We ran HSE06 on rhombohedral Mg$_2$NbVO$_6$ [R3] and found that its highest V on-site moment magnitude within atom-centered spheres is 1.52 μB. When Ti2Pt2InSb [I-42d] is calculated with r2SCAN, the electron eff. mass (ab plane) is 0.89 m_e and the electron effective mass along the c axis is 1.7 m_e. When CsAuNpS3 [Cmcm] is calculated with r²SCAN+rVV10, the magnitude of m$_s$(Np) with SOC is 2.84 μB and the total spin magnetic moment with spin-orbit coupling is 2.88 μB per formula unit. When LiPt2CdH [P4/mmm] is calculated with r2SCAN, the density of states at the Fermi level with spin-orbit coupling is 0.20 per eV per atom. When orthorhombic CuNiMnS$_4$ [Imma] is calculated with r2SCAN, the sulfur 3p occupation number per atom is 4.7 and the occupied S 3p band center relative to the Fermi level is -4.02 eV. When orthorhombic ErIrGe [Pnma] is calculated with r2SCAN, the average volume per atom is 18 Å³ per atom. We ran HSE06 on cubic NaAu$_3$Ge [Pa$\bar{3}$] and found that its calculated electronic band gap is 0.0 eV. When orthorhombic Na$_4$LiCoF$_8$ [Cmmm] is calculated with r²SCAN+U, the EFG tensor eigenvalue V$_{zz}$ for Na is -0.90 ×10²¹ V/m², the asymmetry parameter of the electric field gradient at Na is 0.70, the unsigned quadrupole coupling constant (QCC) of Na is 2.27 MHz, the highest ν$_{NQR}$(Na) is 1.22 MHz, the EFG tensor eigenvalue V$_{zz}$ for Li is -0.24 ×10²¹ V/m² and the asymmetry parameter of the electric field gradient at Li is 0.46. When orthorhombic NiCu$_5$Al$_2$ [Pbam] is calculated with r2SCAN, the real part of the dielectric constant at a wavelength of 633 nm is -9.6 and the imaginary part of the dielectric function at 633 nm is 10. When orthorhombic Cu$_3$TiTe$_2$Se$_2$ [Cmm2] is calculated with r2SCAN, the imaginary part of the interband dielectric function at 3 eV is 6.4 and the imaginary part of the interband dielectric function at 5 eV is 5.2. We ran r2SCAN on LaNi5In7 [Imm2] and found that its indium 5s occupation number per atom is 1.1, its occupied In 5s band center relative to the Fermi level is -5.92 eV, its indium 5p occupation number per atom is 2.2 and its occupied In 5p band center relative to the Fermi level is -3.51 eV. We ran r²SCAN+rVV10 on Rb2NaPBr6 [Fm-3m] and found that its shortest P–Br distance is 2.56 Å, its shortest Na–Br distance is 2.82 Å and its shortest Rb–Br distance is 3.81 Å. When trigonal SrAgGaF$_6$ [P$\bar{3}$1c] is calculated with r2SCAN, the electron density-of-states effective mass is 0.54 m_e, the effective density of states in the conduction band at 300 K is 9.9e+18 per cm³, the energy separation to the next conduction band is 1.93 eV, the m$_h$* is 8.7 m_e, the m*$_{DOS}$,h is 21 m_e and the effective density of states for holes at T = 300 K is 2.3e+21 per cm³. We ran r²SCAN+rVV10 on SbBO3 [Cc] and found that its oxygen 2p occupation number per atom is 5.0 and its centre of gravity of the occupied O 2p states with respect to the top of the valence band is -3.61 eV. We ran r²SCAN+rVV10 on orthorhombic CsLuMnSe$_3$ [Cmcm] and found that its hole effective mass along b is 2.0 m_e, its hole effective mass along c is 5.1 m_e and its effective mass of holes in the a direction is 8.1 m_e. When Ca5Cu2Cd [I4/mcm] is calculated with r2SCAN, the mean Bader charge on calcium atoms is 1.23 e, the mean Bader charge on copper atoms is -1.74 e and the mean Bader charge on cadmium atoms is -2.69 e.